TiSi2 (Strukturbericht C54), (113) twin boundary, Ni on Ti site (substituting for Ti 3.5 Å from the boundary plane, one solute atom per 0.72 nm², with a the shortest axis and c the longest) was studied in r2SCAN (remark: not checked against measurements), where its segregation energy from a substitutional site in bulk TiSi2 (negative if bound) equals -0.44 eV.